Mn3Co2Ge3 (P63/mcm, No. 193) by r²SCAN → maximum magnetic moment on an individual atom 3.45 μB, μ0M 1.22 T, absolute DOS spin polarization at EF 19 %, E(lowest non-FM order) − E(FM) 65 meV per magnetic atom
Ag2PdAl (P21, No. 4) by r²SCAN → density ρ 9.11 g/cm3, energy above the convex hull of competing phases 25 meV/atom, cohesive energy Ec 3.80 eV atom⁻¹, electronic DOS g(EF) 0.24 per eV per atom